Calculated properties

1L-phosphorene/NiSi2 (111) interface; r2SCAN+rVV10 with HSE06 band edges (remark: the sheet didn't stay whole; this method failed a lab check: a barrier's change between two contacts, against spectra); electron barrier 0.444 eV; hole barrier 1.073 eV
Mo3Si (100) [Pm-3n] contact on SrMoO4 (101) [I4_1/a]; r2SCAN+rVV10 with HSE06 band edges (remark: this method failed a lab check: a barrier's change between two metals on one substrate); electron barrier 0.71 eV; hole barrier 4.48 eV
β-Al1.5In0.25Ga0.25O3/β-AlGaO3 heterojunction on a (−201) β-Al0.25Ga1.75O3 substrate; a dielectric-dependent hybrid + SOC; electron barrier from the first layer into the second -0.186 eV; computed first layer's gap 6.293 eV; computed second layer's gap 6.143 eV
Bi(0001) on MgWO4(−111) (wolframite structure); r2SCAN+rVV10 (remark: this method failed a lab check: a work of adhesion's change between two substrates); work of separation 0.30 J/m²; work of adhesion (at most twice the metal's surface energy) 0.30 J/m²; contact angle 92 degrees
CaAl4O7 (100) [C2/c] on top of MgF2 (101) [P4_2/mnm]; r2SCAN+rVV10; work of separation 1.00 J/m²; shortest distance across 1.88 Å; interface dipole -0.92 eV
In on β-Ga2O3 (010); r2SCAN; interface energy 1.13 J/m²
MgSe2 (110) [Pa-3] on top of CuScS2 (11-20) [P3m1]; r2SCAN+rVV10; work of separation 1.00 J/m²; shortest distance across 2.48 Å; interface dipole 0.09 eV
PtTe on AlN(000-1); r2SCAN; interface energy 1.91 J/m²
MgAl2C2 (10-11) [P-3m1] on top of SiGe (110) [F-43m]; r2SCAN+rVV10; work of separation 0.98 J/m²; shortest distance across 2.51 Å; interface dipole -1.45 eV
WTe2 (001) [Pmn2_1] contact on YF3 (010) [Pnma]; r2SCAN+rVV10 with HSE06 band edges (remark: this method failed a lab check: a barrier's change between two metals on one substrate); electron barrier 4.25 eV; hole barrier 6.07 eV
Cs2SnCl6 (110) [Fm-3m] deposited on CdS (110) [F-43m]; r2SCAN+rVV10 with HSE06 band edges; valence offset (film less substrate) -1.78 eV; conduction offset (film less substrate) 0.03 eV
Nb (110)–Y2O3 (110) interface; r2SCAN+rVV10 (remark: this method failed a lab check: a work of adhesion's change between two substrates); work of separation 1.59 J/m²; work of adhesion (at most twice the metal's surface energy) 1.59 J/m²; contact angle 111 degrees
Si2CN4 (100) [Aea2] on top of Sr4As2O (001) [I4/mmm]; r2SCAN+rVV10; work of separation 0.93 J/m²; shortest distance across 2.35 Å; interface dipole 0.76 eV
Bi (0001)–LaGaO3 (100) interface; r2SCAN+rVV10 with HSE06 band edges; electron barrier 2.13 eV
K in Ag; r2SCAN; slope of the stacking-fault energy -1.676 mJ/m² per at.%; stacking-fault energy of the pure metal 18.212 mJ/m²; volume added per dissolved atom 15.144 Å³
GaSb (100) [F-43m] deposited on InP (100) [F-43m], coincidence cell 2; r2SCAN+rVV10 with dielectric-dependent hybrid r2SCAN band edges; valence offset (film less substrate) 1.07 eV